* La2Rh4InSn3 (P-4m2): MS1 DOS near EF (about ±0.4 eV) 0.643 states/eV per atom
* Ca2Ir2GaAl (C2/c): DFT-PBEsol DOS near EF (about ±0.4 eV) 0.410 states/eV per atom
* TiIr4Zn2Ga (P4/mmm), neutral Ti-on-Ir antisite, 32-atom cell: r²SCAN+SOC DOS near EF (about ±0.4 eV) 0.281 states/eV per atom
* Sr2Pt4PdGa3 (P-4m2, #115): DFT-HSE06 DOS near EF (about ±0.4 eV) 0.339 states/eV per atom
* YTaN2 (P6_3/mmc, #194): DFT-PBEsol DOS near EF (about ±0.4 eV) 0.055 states/eV per atom
* Ru3Rh4Co7 (P3m1), Mn substituting for Co (site 1 of 7), 14.3% Mn: optB88-vdW DOS near EF (about ±0.4 eV) 1.292 states/eV per atom, spin polarisation in the vicinity of the Fermi level -3.93 %, net spin magnetic moment per cell 6.367 Bohr magnetons, maximum site-projected spin moment 1.581 Bohr magnetons
* ordered Ta0.5Nb0.5W (F-43m, #216), Zr(Ta) defect, 12.5% Zr doping: DFT-r2SCAN DOS near EF (about ±0.4 eV) 0.728 states/eV per atom
* Ru3Pt (P6_3/mmc, #194), Mn(Ru) defect, 5.56% Mn doping: DFT-PBEsol DOS near EF (about ±0.4 eV) 1.079 states/eV per atom, spin polarisation in the vicinity of the Fermi level 3.57 %, net spin magnetic moment per cell 1.897 Bohr magnetons, maximum site-projected spin moment 2.515 Bohr magnetons
* CrPt2Au (P4/mmm, #123): BEEF-vdW DOS near EF (about ±0.4 eV) 0.835 states/eV per atom, spin polarisation in the vicinity of the Fermi level 68.41 %, maximum site-projected spin moment 3.123 Bohr magnetons
* ordered In0.75Al0.25P (R-3m, #166), Al(i)[0] defect, 32-atom simulation cell: DFT-r2SCAN DOS near EF (about ±0.4 eV) 0.271 states/eV per atom
* Pt2Ge (P31m): DFT-HSE06 DOS near EF (about ±0.4 eV) 0.149 states/eV per atom
* Ta2Nb2VN5 (P-6m2, #187): DFT-PBEsol DOS near EF (about ±0.4 eV) 0.152 states/eV per atom
* TaW3SSe7 (Pm), neutral Se vacancy (site 2 of 7), 24-atom cell: r²SCAN+rVV10 DOS near EF (about ±0.4 eV) 0.194 states/eV per atom
* Zr2IrPt3Si4 (P-4m2, #115), Si(i)[0] defect, 40-atom simulation cell: r²SCAN+D3(BJ) DOS near EF (about ±0.4 eV) 0.253 states/eV per atom
* Re3PtFe4 (Fmm2, #42): HISS DOS near EF (about ±0.4 eV) 0.589 states/eV per atom
* CuHgF5 (C2/m), Al substituting for Hg, 1 in 4: DFT-PBEsol (remark: doubtful: the moment doesn't fit the electron count, so bands are partly filled on this k-mesh) DOS near EF (about ±0.4 eV) 0.264 states/eV per atom, spin polarisation in the vicinity of the Fermi level -5.05 %, net spin magnetic moment per cell 1.401 Bohr magnetons, maximum site-projected spin moment 0.877 Bohr magnetons
* Ta2GaC MAX phase (P6_3/mmc, #194), Ge(C) defect, 1/8 substitution: DFT-PBEsol DOS near EF (about ±0.4 eV) 0.398 states/eV per atom
* Zr2VSe6 (R-3): MS-B86bl DOS near EF (about ±0.4 eV) 0.458 states/eV per atom, spin polarisation in the vicinity of the Fermi level 71.96 %, maximum site-projected spin moment 1.500 Bohr magnetons
* VRh3 (Pm-3m): DFT-PBEsol DOS near EF (about ±0.4 eV) 0.767 states/eV per atom
* V15Ru (Pm-3m, #221), v(V)[0] defect (site 3 of 4), 32-atom simulation cell: r²SCAN+SOC DOS near EF (about ±0.4 eV) 1.325 states/eV per atom
* Sc5SbTe4 (I4/m, #87), Se(Te) defect, 1/12 substitution: BEEF-vdW DOS near EF (about ±0.4 eV) 0.731 states/eV per atom
* Hf3AuN (R-3m, #166): DFT (LDA) DOS near EF (about ±0.4 eV) 0.555 states/eV per atom
* Fe5Pd (P2/m): TM DOS near EF (about ±0.4 eV) 0.778 states/eV per atom, spin polarisation in the vicinity of the Fermi level -50.99 %, maximum site-projected spin moment 2.905 Bohr magnetons
* LaSc2Ga2 (I4/mmm, #139): optB88-vdW DOS near EF (about ±0.4 eV) 1.029 states/eV per atom
* Nb5Te4 (I4/m, #87): rev-vdW-DF2 DOS near EF (about ±0.4 eV) 0.651 states/eV per atom
* Nb3Se4 (P6_3/m, #176), Si(Nb) defect, 1/12 substitution: optB88-vdW DOS near EF (about ±0.4 eV) 0.446 states/eV per atom
* Sr2Cu (I4/mcm, #140), Mn(Cu) defect, 1/8 substitution: DFT-HSE06 DOS near EF (about ±0.4 eV) 0.711 states/eV per atom, spin polarisation in the vicinity of the Fermi level -2.03 %, net spin magnetic moment per cell 5.717 Bohr magnetons, maximum site-projected spin moment 4.780 Bohr magnetons
* Sc4Pd2AgIn (R-3m, #166), Sc(In)[0] defect, 32-atom simulation cell: DFT-PBEsol (remark: doubtful: the average over energy may be far from the value at the Fermi level itself, and can even change the other way) DOS near EF (about ±0.4 eV) 0.962 states/eV per atom
* In4BiSb3 (I4mm, #107): DFT-HSE06 DOS near EF (about ±0.4 eV) 0.274 states/eV per atom
* Pd (Fm-3m): DFT-HSE06 DOS near EF (about ±0.4 eV) 1.414 states/eV per atom
* 1T-vanadium(IV) selenide (P-3m1, #164), Sb(V) defect, 1/9 substitution: r²SCAN+D3(BJ) DOS near EF (about ±0.4 eV) 0.446 states/eV per atom, spin polarisation in the vicinity of the Fermi level 65.27 %, net spin magnetic moment per cell 9.339 Bohr magnetons, maximum site-projected spin moment 1.544 Bohr magnetons
* Ti2Se3 (R-3, #148), Sn(Ti) defect (site 3 of 3), 25% Sn doping: GFN1-xTB (tight binding) (remark: doubtful: the average over energy may be far from the value at the Fermi level itself, and can even change the other way) DOS near EF (about ±0.4 eV) 2.034 states/eV per atom